Simulation summary

DD-r2SCAN run on low quartz (SiO2), P-P pair (PSi–PSi), net spin 1 μB at charge -1 and 0 μB at charge -2, in a metastable form at charge -2 (remark: one charge is never the lowest (negative U); it has rearranged away from the named sites) finished: transition level above valence band (-1/-2) = 8.31 eV, transition level below conduction band (-1/-2) = 2.27 eV